First-principles data

[r2SCAN+rVV10] BiAsSe3 in R3m: enthalpy of formation = -0.23 eV per atom
[LAK] K2TaBiO6 in Fm-3m (remark: doubtful: it includes the strain energy of another functional's geometry): enthalpy of formation = -2.14 eV per atom
[DFT-LDA] orthorhombic Ga₂Cu₃Y in Cmmm (remark: doubtful: it includes the strain energy of another functional's geometry): enthalpy of formation = -0.41 eV per atom
[optB86b-vdW] monoclinic Bi₂RbNaS₄ in C2 (remark: doubtful: it includes the strain energy of another functional's geometry): enthalpy of formation = -0.81 eV per atom
[r2SCAN+D4] monoclinic CdZnK₂STe₂ in Cm (remark: doubtful: it includes the strain energy of another functional's geometry): enthalpy of formation = -0.97 eV per atom
[r2SCAN meta-GGA] hexagonal Rh₂Mo in P6₃/mmc: enthalpy of formation = -0.05 eV per atom
[rVV10] trigonal NiAsTe in P3m1: enthalpy of formation = -0.10 eV per atom
[r2SCAN+SOC] CuInSn in R-3m: enthalpy of formation = -0.01 eV per atom
[DFT (PBEsol)] monoclinic Ti₆C₅ in C2/m: enthalpy of formation = -0.94 eV per atom
[r2SCAN+rVV10+SOC] hexagonal InZnZr₄N₂ in P6̄m2: enthalpy of formation = -1.20 eV per atom
[HSE06 hybrid DFT] Ca2In4SO7 in R3m (remark: doubtful: it includes the strain energy of another functional's geometry): enthalpy of formation = -1.87 eV per atom
[DFT-LDA] cubic CoPtSi in F4̄3m: enthalpy of formation = -0.57 eV per atom
[PBEsol+D3(BJ)] orthorhombic In₅As₃SO₂ in Pmm2 (remark: doubtful: it includes the strain energy of another functional's geometry): enthalpy of formation = -0.44 eV per atom
[HSE06 hybrid DFT] triclinic Al₂Na₂SeS₃ in P1: enthalpy of formation = -1.29 eV per atom
[SevenNet-0 (machine-learned potential)] rhombohedral Zn₂YSbO₆ in R3: enthalpy of formation = -2.00 eV per atom
[SevenNet-0 (machine-learned potential)] La2AuZnSi2 in P-6m2: enthalpy of formation = -0.76 eV per atom
[DFT-LDA] orthorhombic Sn₃MgO₄ in Pmm2: enthalpy of formation = -1.61 eV per atom
[DFT (PBEsol)] SrCa2Al in P4mm: enthalpy of formation = -0.08 eV per atom
[r2SCAN+D3(BJ)+SOC] rhombohedral Cu₂Sc₂C in R3̄m (remark: doubtful: it includes the strain energy of another functional's geometry): enthalpy of formation = -0.22 eV per atom
[MS0] orthorhombic K₄Br₃Cl in Imm2: enthalpy of formation = -1.94 eV per atom
[rev-vdW-DF2] rhombohedral Pb₄MgSe₅ in R3m (remark: doubtful: the cell isn't fully relaxed): enthalpy of formation = -0.53 eV per atom
[optPBE-vdW] Mg2Cd2Se3S in P1: enthalpy of formation = -0.97 eV per atom
[DFT-LDA] ZrTiSi2 in Pmc21 (remark: doubtful: it includes the strain energy of another functional's geometry): enthalpy of formation = -0.89 eV per atom
[PBEsol+SOC] tetragonal AgIr₂Cd₃ in P4/mmm (remark: doubtful: it includes the strain energy of another functional's geometry): enthalpy of formation = 0.21 eV per atom
[DFT-LDA] hexagonal Sc₂SbBi in P6₃/mmc: enthalpy of formation = -0.95 eV per atom
[HSE06 hybrid DFT] cubic Rb₃PSe₄ in I4̄3m: enthalpy of formation = -0.95 eV per atom
[SevenNet-l3i5 (machine-learned potential)] orthorhombic Nb₅Ti in Cmmm (remark: doubtful: it relaxed to a cell whose proportions differ from the given one's by over 8%): enthalpy of formation = 0.01 eV per atom
[rSCAN] orthorhombic SnCdPAs in I2₁2₁2₁ (remark: doubtful: it includes the strain energy of another functional's geometry): enthalpy of formation = -0.18 eV per atom
[WC] Mg2ZrO4 in C2/m (remark: doubtful: it includes the strain energy of another functional's geometry): enthalpy of formation = -3.01 eV per atom
[PET-OMAD-S (machine-learned potential)] tetragonal TlCaN in P4/nmm: enthalpy of formation = -0.43 eV per atom
[HSE06 hybrid DFT] trigonal Ir₂LaMgGe₂ in P3̄m1 (remark: doubtful: it includes the strain energy of another functional's geometry): enthalpy of formation = -0.79 eV per atom
[PET-OMAD-S (machine-learned potential)] cubic RuNbAs in F4̄3m: enthalpy of formation = -0.46 eV per atom